DFT results

wurtzite InSb (space group P63mc) (+3.6% shear strain between [1-100] and [0001]) was studied in r²SCAN+SOC, where its energy relative to the unstrained cell equals 2.490 meV/atom and its shear stress equals 0.633 GPa.